With HSE06 ΔSCF on r2SCAN+rVV10 geometries, we obtain for a C atom (in CHMnO2; bonded to H and 2 O) of the adsorbed product of the step O-Mn(EtCp)* + HCOOH → O-Mn(O2CH)* + EtCpH (earlier: Mn(EtCp)2 binds at O-H and loses EtCp as EtCpH) on α-cristobalite SiO<sub>2</sub>(101) with 4.9 Q³ silanols/nm² (adsorbed at a surface density of 0.61 × 10¹⁴ per cm²) (remark: not checked against measurements; the product may have lower forms; less sure, as electrons probably drifted into a level that the hole pulls down) a C 1s core-level binding energy shift ΔE<sub>B</sub> referenced to C coordinated by H and 2 O in the free HCOOH molecule of -1.24 eV. With PBEsol on r2SCAN geometries, we obtain for one impact of a neutral 5 eV H atom on Si(100)-(2×1), with one F on each dimer atom (incident along the normal, aimed at a point 0.1 Å from the highest Si atom, on a line that passes 0.59 Å from F 1.5 Å above the top and 0.10 Å from Si at the top, slab at 0 K, at the moment of the greatest force on the projectile) (remark: not checked against measurements; one trajectory, not a mean) a potential energy relative to the slab at rest and the projectile at infinity of 2.98 eV. Calculations on a single Ni adatom on Ni(111) under 3% of biaxial compression with transition-state theory on r2SCAN+rVV10 with RPBE's prefactor (remark: not checked against measurements; only a scale, as the barrier is under 3 kT) yield a per-path rate constant for hopping in the lowest-barrier direction at 250 °C of 2.6e+11 s⁻¹ and a per-path rate constant for hopping in the lowest-barrier direction at 400 °C of 4.2e+11 s⁻¹. With r2SCAN+rVV10, we obtain for the band of the antisymmetric N-C stretch of CH3 bonded to N (mixed with the rock of CH3 bonded to N; one mode per cell) at the reacting site before the step SiMe3* → SiMe2* + Me* (earlier: SiMe3(NMe2) dissociates at its bond to NMe2) on bare Ru(0001) (1.0 nm² cell) (remark: such values missed their lab check in r2SCAN+rVV10) a harmonic vibrational frequency of 1135 cm⁻¹. Calculations on an O-vacancy–H complex near the interface of SiO<sub>2</sub> on the basal polar faces of 4H-SiC (depth 2.6 Å in a-SiO<sub>2</sub> from interface 1, on Si-face 4H-SiC (0001)) with DFT-HSE06 (remark: one site in one model; the passivant doesn't stay bonded at the defect; not checked against measurements) yield a binding energy (positive if bound) relative to interstitial H 4.1 Å into the amorphous SiO2 (Fermi level at the VBM of 4H-SiC) of -0.39 eV, a binding energy (positive if bound) relative to interstitial H 4.1 Å into the amorphous SiO2 (Fermi level at mid-gap of 4H-SiC) of 1.03 eV and a binding energy (positive if bound) relative to interstitial H 4.1 Å into the amorphous SiO2 (Fermi level at the CBM of 4H-SiC) of 1.71 eV. With harmonic transition-state theory on RPBE//rev-vdW-DF2, we obtain for the step TaI<sub>5</sub>* + Si* → TaI<sub>4</sub>* + SiI* on Si-terminated TaSi<sub>2</sub>(10-12) at a pre-existing Si coverage of 11.8 per nm² (surface cell area 1.53 nm²) (remark: an adsorbed state may be short-lived; the surface itself rearranges; the barrier may be too high, as the path starts above the reactants' lowest state; may be too fast, as any rise to the separated fragments isn't counted) a log10(k<sub>f</sub>/s⁻¹) at 200 °C, per site at unit coverages of 5.3, a log10(k<sub>f</sub>/s⁻¹) at 300 °C, per site at unit coverages of 6.6 and a log10(k<sub>f</sub>/s⁻¹) at 400 °C, per site at unit coverages of 7.5. Calculations on an O atom (bonded to 1 In and 2 Zn; to 2 In and 2 Zn without the defect; 2.84 Å from the defect) at an O vacancy with one H 2.2 Å away (charge -1; as H on metal; the missing O was bonded to 1 In and 2 Ga; the metals nearest to the vacant site are Ga at 1.0 Å, Ga at 1.8 Å, In at 2.7 Å, In at 3.0 Å and Zn at 3.4 Å) in amorphous InGaZnO_x (In/Ga/Zn molar ratio 2/1/1) with DFT-r2SCAN (remark: such values missed their lab check; a learned potential made the glass; metals trap two of the electrons, and in HSE06 such forms are almost never as stable as charge +1) yield a ¹⁷O quadrupole coupling C_Q (eQV_zz/h) of 4.47 MHz and a η (EFG) of 0.09. With PBEsol on HSE06 geometries, we obtain for a complex of La incorporated on the Hf sublattice and Ta incorporated on the Hf sublattice in baddeleyite-type hafnium dioxide (charge +1, spin 1/2, about C1 symmetry, nucleus: La with 7 O at 2.29 to 2.42 Å, part of the defect, 2.35 Å from the atom with the most spin) a spin density integrated over the atom's Voronoi cell of 0.028 electrons.